Computed values

DD-r2SCAN gives Ni on In's site in zinc-blende InP [F-43m] (in its lowest form at each charge) a relaxation volume in charge state -1 with the Fermi level at the valence band maximum of -16.7 Å3, a relaxation volume at charge -1, Fermi level at the bottom of the conduction band of -30.7 Å3, a ∂E^f/∂ε_biax, (001) plane, tensile ε > 0, q = -1, E_F = VBM of 67 meV/%, a dE_f/dε for uniaxial stress ∥ [110] (ε > 0 in tension, q = -1, E_F = E_VBM, min. over orientations) of 21 meV/% and a maximum strain derivative of the defect formation energy over orientations, uniaxial tension along [110], charge state -1, Fermi level at the VBM of 46 meV/%.

r2SCAN+rVV10 predicts that a free-standing (010) film of 6 cation layers cut from polar orthorhombic (Pmn21) HfO2 (indexed on a 3.4 × 5.1 × 3.8 Å cell, with 1 H2O taken up on each face per 26 Å² cell) (remark: not checked against measurements; sensitive to the arrangement of H; the k-mesh can miss a band edge) has an E_vac − E_CBM(bulk) averaged over both faces of 1.98 eV.

rev-vdW-DF2 predicts that a stack of MoSe2, WSe2 and WSe2 (bottom to top) in AbA CaC BcB stacking (sites lettered from the bottom, anions in capitals, strained to a common lattice) (remark: not checked against measurements; sensitive to the choice of valence shells) has an interlayer E_bind (per interface) of 22.45 meV/Å².

r2SCAN predicts that substitutional Cl at the O site in amorphous InGaZnO4 (O site coordinated by one Zn (1.97 Å), one Ga (2.01 Å) and two In (2.11, 2.54 Å) in the pristine host) (remark: a learned potential made the glass; not checked against measurements; one site in one model) has a Fermi level, counted upwards from the conduction band minimum, at which the ion takes two electrons and parts into a neutral O vacancy and a distant ion (charge +1) of 0.34 eV.

RPBE//r2SCAN+rVV10 gives the etch step *GaCl2 + *N + HF(g) + H2O(g) → *GaCl2-F + *N-H + H2O(g), where F is shared with Ga (HF splitting its H-F bond over GaCl2 and N, with H2O as the proton's relay) on GaN(0001) with 0.75 ML Cl (relative to top-layer Ga) (surface area of 1.05 nm² per cell) (remark: not checked against measurements; a higher saddle may lie on the way; other bonds change too; the polar slab has an unscreened field; the saddle covers only a later part of the step) an activation barrier relative to the adsorbed state of 2.52 eV and a transition-state energy vs. reactants at infinite separation of 2.43 eV.

r2SCAN+rVV10 gives the reaction Zr-O + H2 → Zr-H + H-O of one molecule with one Zr-O bond in a-Zr2Al2O7 (single 2.12 Å bond chosen for low E_TS, 6 O around the attacked Zr, 2 Al and 1 Zr around the leaving O, whose other bonds make 108° and 130° with this one) (remark: a learned potential made the glass; other bonds change too; the attacked bond doesn't fully break) a ZPE(products) − ZPE(free reactant molecule) − ZPE(empty glass) of 0.21 eV.

r2SCAN+rVV10 gives S_O near the a-HfO2/monolayer MoS2 interface (within a-HfO2, 1.4 Å beyond interface 2, first shell of 4 Hf) (remark: one site in one model; shallow levels aren't counted; includes a wider rearrangement of the stack) a thermodynamically stable charge state for a Fermi energy at the VBM of single-layer MoS2 of 2 e and an equilibrium charge state (E_F at the 1L-MoS2 CBM) of 0.00 e.

rev-vdW-DF2 gives CF3CHO adsorbed on the Ir(100) surface a ΔE_ZPE upon adsorption of -0.03 eV, a q_Bader(ads) of -0.67 e, a ΔΦ upon adsorption (1 adsorbate per 1.19 nm²) of 0.13 eV and a highest unscaled harmonic adsorbate frequency ω_max of 1706 cm⁻¹.

transition-state theory on RPBE with r2SCAN+rVV10's prefactor gives a single chlorine atom on the (0001) face of magnesium (remark: the same calculation in r2SCAN+rVV10 missed its lab check on barriers; only a scale, as the barrier is under 3 kT) a jump rate per path along the easiest diffusion direction at 250 °C of 2.7e+11 s⁻¹ and a jump rate per path along the easiest diffusion direction at 400 °C of 4.4e+11 s⁻¹.

r2SCAN gives Na_Ta in a-Ta39Al14N47 (mean of the per-site values) (remark: not checked against measurements; a learned potential made the glass; only 2 sites gave a value; sites were chosen for an easy hop of the host's atom) a dopant–vacancy pair binding energy, adjacent Ta vacancy, positive if attractive of -0.70 eV, an E_m into a neighbouring V_Ta of 0.53 eV and a relative activation energy for vacancy hopping vs Ta (barrier difference less binding) of -0.33 eV.

RPBE on rescaled r2SCAN geometries gives a free-standing 0.78 nm diameter [100] nanowire of CoSi [P213] (20 atoms per repeat, as Co10Si10) (remark: functionals differ widely on its moments) an algebraically smallest magnetic moment on any atom (largest moment defined as positive) of -0.48 μB and a sum of local magnetic moments per 20-atom cell of 0.30 μB.

r2SCAN with HSE06 band edges + a hydrogenic model with r2SCAN's band mass gives a bromine dopant on an oxygen site in cubic strontium titanate (optimal growth conditions for doping, Br at -2.48 eV and O at -4.68 eV on a chemical-potential scale where the pure elements are 0) (remark: not converged with the cell's size; not checked against measurements) an E_f(q = 0, E_F = E_VBM) of 3.70 eV.

rev-vdW-DF2//r2SCAN+rVV10 gives the etch step (*Si)2(*SiH)SiH + H2O2(g) → (*Si)(*SiH)SiH(OH) + *Si(OH) (H2O2 breaking the Si-Si back bond; biaxially strained by +2%) on (2×1) Si(100) with one hydrogen atom chemisorbed on each atom of the surface dimers (simulation cell of 1.23 nm²) (remark: not checked against measurements) a ΔE_rxn from isolated reactants to product of -4.03 eV.

DD-PBE0 gives interstitial oxygen in amorphous indium gallium zinc oxide (In:Ga:Zn = 3:1:1) (site hosting a peroxo group at defect charge 0, one O having In neighbors at 2.23 and 2.26 Å, its partner In at 2.08 Å and Ga at 2.14 Å) (remark: a learned potential made the glass; not checked against measurements, and a related check on crystals missed; a single hole may be bound too weakly; one site in one model; includes a lasting rearrangement of the glass) a correlation energy U including structural relaxation of -1.20 eV.

r2SCAN+rVV10 gives a surface Al atom (bonded to 3 N, and to N of the adsorbate; 1.6 Å below the adsorbate-free surface's top heavy atom; one of 2 alike) beside intact adsorbed Hf(NMe2)4 on AlN(0001) surface with three F atoms per four surface Al atoms (surface coverage 1.00 nm⁻²) (remark: the slab has an unscreened polarization field; partly dissociated, with a bond stretched by over 18%; a bond of the surface opens) an Al-N bond length (min) of 1.92 Å, a maximum Al–N bond length of 1.93 Å and a substrate–adsorbate bond distance d(Al–N) of 2.00 Å.

r2SCAN-D4//ωB97X-D3(BJ) predicts that the vapor-phase exchange reaction [Sn(N(CH3)2)4] + BH3 → [SnH(N(CH3)2)3] + BH2N(CH3)2 (remark: not checked against measurements) has a ΔH of reaction at 298 K of -169.9 kJ/mol.